Computed values

Within DFT-HSE06, the (110) facet of strontium molybdenum nitride Sr3MoN4 in C2/c (a half layer of N termination above N, from the bulk band edges) is found to have an electron affinity (EA) of 1.98 eV.

Within DFT-r2SCAN, a randomly mixed alloy of Mo0.75W0.25O3 in P21/c is found to have a formation enthalpy of -2.13 eV per atom.

A Cd-on-Te antisite (CdTe) in sphalerite-type cadmium telluride was studied in r2SCAN+rVV10 with HSE06 band edges (remark: further charges may be stable), where its (+2/0) charge transition level above the VBM equals 0.87 eV and its (+2/0) charge transition level below the CBM equals 0.71 eV.

Within DFT-r2SCAN, the (010) facet of Ca2ScSbO6 in P21/c (2 O termination above Ca, from the bulk band edges) is found to have an electron affinity (EA) of 2.50 eV.